| crystal | symmetry | method | calculated spin-orbit-corrected G0W0 minimum direct gap [eV] | calculated direct QP gap minus fundamental QP gap (G_0W_0, SOC included) [eV] |
|---|---|---|---|---|
| MoO2F2 (molybdenum difluoride dioxide) | #161 | G₀W₀@r2SCAN (with r2SCAN's spin-orbit coupling added) | 6.05 | 0.00 |